HSE06 run on hexagonal InNbTaC [P6̄m2], substitutional Zr on the Ta site, on 1 of 8 sublattice sites finished: DOS within ~0.4 eV of EF = 0.337 states/eV per atom
r2SCAN run on rhombohedral AlZr₂C [R3̄m], neutral Zr vacancy, supercell size: 28 atoms finished: DOS within ~0.4 eV of EF = 0.465 states/eV per atom
PBEsol run on L12 Pt₃Fe, substitutional Mg on the Fe site, on 1 of 8 sublattice sites (remark: not the ground state) finished: DOS within ~0.4 eV of EF = 1.003 states/eV per atom, spin polarization around the Fermi energy = -32.99 %, net μ_spin per cell = 29.75 μB, maximum local spin moment = 3.200 μB
r2SCAN run on tetragonal Al₂Rh₃Mo [P4/mmm], substitutional Ni on the Rh site (13-fold site), on 1 of 12 sublattice sites finished: DOS within ~0.4 eV of EF = 0.408 states/eV per atom
WC run on cubic Cu₄AgGd [F4̄3m], neutral interstitial H, supercell size: 24 atoms finished: DOS within ~0.4 eV of EF = 0.462 states/eV per atom, spin polarization around the Fermi energy = -10.33 %, net μ_spin per cell = 28.66 μB, maximum local spin moment = 6.961 μB
LDA run on cubic NiCo₄Nb [F4̄3m] finished: DOS within ~0.4 eV of EF = 1.562 states/eV per atom, spin polarization around the Fermi energy = -51.68 %, maximum local spin moment = 0.950 μB
HISS run on Zr3Co4Ge4 [Immm] finished: DOS within ~0.4 eV of EF = 0.324 states/eV per atom
r2SCAN run on orthorhombic Si₅C₇ [Pmm2], substitutional P on the Si site (site 4 of 5), on 1 of 20 sublattice sites finished: DOS within ~0.4 eV of EF = 0.107 states/eV per atom
r2SCAN run on Ta2MoOs [Fm-3m] finished: DOS within ~0.4 eV of EF = 0.273 states/eV per atom
HSE06 run on CuAl2-type iron digermanide, substitutional Zn on the Ge site, on 1 of 16 sublattice sites finished: DOS within ~0.4 eV of EF = 0.259 states/eV per atom, spin polarization around the Fermi energy = 12.06 %, net μ_spin per cell = 17.97 μB, maximum local spin moment = 2.734 μB
PBEsol run on orthorhombic Pd₁₆Ta₂Ti₉ [Fmm2], dopants on mutually distant sites finished: DOS within ~0.4 eV of EF = 0.823 states/eV per atom, pair interaction energy (negative = attractive) = 0.220 eV
r2SCAN+SOC run on monoclinic V₂WNb₃C₆ [Pm] finished: DOS within ~0.4 eV of EF = 0.432 states/eV per atom
AM05 run on tetragonal Pd₂CoTi₃ [P4/mmm], neutral Pd vacancy, supercell size: 24 atoms finished: DOS within ~0.4 eV of EF = 1.296 states/eV per atom, spin polarization around the Fermi energy = 0.44 %, maximum local spin moment = 0.099 μB
HSE06 run on covellite copper monosulfide [P6₃/mmc], substitutional P on the S site (4-fold site), P doping level: 5.56% finished: DOS within ~0.4 eV of EF = 0.227 states/eV per atom
BLYP run on Y2IrPd3Ga4 [P-4m2] finished: DOS within ~0.4 eV of EF = 0.566 states/eV per atom
TASK run on cubic rhodium triphosphide [Im3̄], neutral interstitial Ar, supercell size: 32 atoms finished: DOS within ~0.4 eV of EF = 0.105 states/eV per atom